Calculations on allochalcoselite (PbCu6O2(SeO3)2Cl5) with r²SCAN+U+rVV10 yield a magnetization M of 0.0 μB per atom.
With DFT-r2SCAN, we obtain for V6CrFe5 [Immm] a magnetization M of 0.3 μB per atom.
Calculations on tetragonal Br2 Cl4 Np1 Rb2 [I4/mmm] with r²SCAN+U yield a magnetization M of 0.0 μB per atom.
Calculations on monoclinic Cl8 Cr1 Cs1 Rb2 [P2/m] with r²SCAN+U+rVV10 yield a magnetization M of 0.0 μB per atom.
With DFT-r2SCAN, we obtain for tetragonal Co2 Ga1 Ni9 [P4/mmm] a magnetization M of 0.8 μB per atom.
Calculations on tetragonal Ba8 O16 Rh3 Ru1 [I4/mmm] with DFT-r2SCAN yield a magnetization M of 0.2 μB per atom.
Calculations on trigonal Ca1 F9 Mn2 Rb3 [P-3m1] with r²SCAN+U yield a magnetization M of 0.0 μB per atom.
Calculations on Hf5MoIn2 [I4/mmm] with DFT-r2SCAN yield a magnetization M of 0.0 μB per atom.
Calculations on tetragonal Au2 Cr1 Pd5 [I4/mmm] with DFT-r2SCAN yield a magnetization M of 0.5 μB per atom.
Calculations on cubic Co7 Fe1 [Im-3m] with DFT-r2SCAN yield a magnetization M of 2.0 μB per atom.
Calculations on orthorhombic In1 Sc1 Zn1 [Imm2] with DFT-r2SCAN yield a magnetization M of 0.0 μB per atom.
Calculations on Zr2FeIr [Fm-3m] with DFT-r2SCAN yield a magnetization M of 0.3 μB per atom.
With r²SCAN+rVV10, we obtain for monoclinic Cl2 I4 Re1 Tl2 [C2/m] a magnetization M of 0.0 μB per atom.
Calculations on monoclinic Br2 I4 Pu1 Tl2 [C2/m] with r²SCAN+rVV10 yield a magnetization M of 0.4 μB per atom.
With r²SCAN+rVV10, we obtain for triclinic C10H12MnO4P [P-1] a magnetization M of 0.0 μB per atom.
With r²SCAN+U, we obtain for orthorhombic F1 O4 P1 U1 [Pnma] a magnetization M of 0.0 μB per atom.
Calculations on tetragonal Fe3 Mn1 N4 [I-42m] with DFT-r2SCAN yield a magnetization M of 0.1 μB per atom.
With DFT-r2SCAN, we obtain for trigonal Am1 Cu3 S3 [P-31m] a magnetization M of 0.9 μB per atom.
Calculations on RbGdZnS3 [Cmcm] with r²SCAN+rVV10 yield a magnetization M of 0.0 μB per atom.
With r²SCAN+U, we obtain for orthorhombic Ni4 O6 Zn1 [Cmcm] a magnetization M of 0.2 μB per atom.
With r²SCAN+U+rVV10, we obtain for triclinic Ba2 Cl8 Mn1 Tl1 [P-1] a magnetization M of 0.3 μB per atom.
Calculations on rhombohedral Ba1 F6 Rh1 [R-3] with DFT-r2SCAN yield a magnetization M of 0.1 μB per atom.
With r²SCAN+U, we obtain for monoclinic Ac2 Cu2 O5 [C2/m] a magnetization M of 0.0 μB per atom.
Calculations on orthorhombic Cl5 Cs1 Pu1 Rb2 [Immm] with r²SCAN+U yield a magnetization M of 0.7 μB per atom.